Calculated properties

Compound & Symmetry & System & Functional & Remark & Result \\
\hline
Sr2IrNbO6 & C2/m & p-type carriers & r2SCAN + spin-orbit coupling & The undoped crystal's own electrons and holes change the coefficient by 10 μV/K or more up to 10¹⁸ per cm³ at 900 K, and the second set's often at heavier doping and lower temperature too. Those values hang on the gap, and on giving electrons and holes the same relaxation time. r2SCAN usually makes a gap too narrow. HSE06 gives these bands a gap of 2.55 eV & thermopower at 900 K for a doping level of 1e+18 cm⁻³ 768 uV/K; thermopower at 900 K for a doping level of 1e+19 cm⁻³ 639 uV/K; thermopower at 900 K for a doping level of 1e+20 cm⁻³ 441 uV/K; thermopower at 900 K for a doping level of 1e+21 cm⁻³ 243 uV/K \\
Bi$_2$O$_3$ & No. 114 & conduction-band electrons & HSE06 + spin-orbit coupling & - & thermopower at 900 K for a doping level of 1e+18 cm⁻³ -509 uV/K; thermopower at 900 K for a doping level of 1e+19 cm⁻³ -313 uV/K; thermopower at 900 K for a doping level of 1e+20 cm⁻³ -137 uV/K \\